When Si (Fd-3m) with B on 3.12% of the Si sites (1.5×10²¹ cm⁻³) (periodic array of neutral dopants, at the undoped r2SCAN lattice, no spin-orbit coupling) is calculated with HSE06 on r2SCAN geometries (remark: not checked against measurements), the folding-corrected band slope dE/dk at the Fermi surface relative to the undoped band's is 1, the unfolded-band spectral weight at kF is 99 %, the B-projected weight of the band at EF is 4.0 % and the projected weight of the undoped band on the atom to be replaced, at the Fermi surface is 3.1 %.